monoclinic Cs2K2Zn4Sb3P (space group No. 8) | DFT-r2SCAN | density 4.332 g cm⁻³ | avg. NN distance rNN 2.907 Å | a-axis length 23.79 Å | lattice constant b 4.435 Å | cell parameter along the c axis 7.690 Å | angle between the a and c axes of the conventional cell 108.8 degrees
monoclinic CdZn3S2Te2 (space group No. 6), neutral Te-on-Zn antisite (site 3 of 3), supercell size: 32 atoms, reference: pure elements | GAM (remark: doubtful: it includes the strain energy of another functional's geometry) | defect formation energy 3.1 eV
triclinic Fe3PdPtNi2 (space group No. 2) | DFT-r2SCAN | net spin moment 1.6 μB per atom
cubic Pt3Al, Al-site Pb, substitution level 1/8 | optB88-vdW | substitution energy 2.9 eV